Q: What does HSE06 give for In3Al2P5 (space group Imm2)?
A: The E_f is -0.49 eV atom⁻¹.

Q: What does r2SCAN give for Ni8O7 (space group P-3m1)?
A: The E_f is -1.04 eV atom⁻¹.

Q: What does r2SCAN give for orthorhombic LiY₈Cu₃P₄O₈ (space group Aem2)?
A: The E_f is -2.61 eV atom⁻¹.

Task: estimate the r2SCAN result for hexagonal Li₃Ru₁₇ (space group P6̄m2).
Answer: E_f 0.04 eV atom⁻¹

Task: estimate the r2SCAN result for tetragonal Sc₂As (space group I4/mmm).
Answer: E_f -1.07 eV atom⁻¹

Q: What does r²SCAN+rVV10 give for SnO (space group P4/ncc)?
A: The E_f is -1.35 eV atom⁻¹.
Measurements on SnO (P4/nmm) find a formation enthalpy of -68.4 kcal/mol (single crystal, 298 K).

Q: What does r²SCAN+rVV10 give for orthorhombic AcSi (space group Cmcm)?
A: The E_f is -0.68 eV atom⁻¹.

Q: What does r²SCAN+rVV10 give for cubic Os₂TaAl (space group Fm3̄m)?
A: The E_f is -0.64 eV atom⁻¹.